Simulation summary

## the reaction Al(C2H5)2* → Al(C2H5)* + C2H5* on Al-terminated Ni2Al3(10-11)
rev-vdW-DF2 results
remark: the saddle has no imaginary mode on a rigid slab
Al-C distance in the transition state (breaking bond): 2.49 Å
net Bader charge on the adsorbate in the transition state: -0.53 e
zero-point correction to the forward barrier: -0.01 eV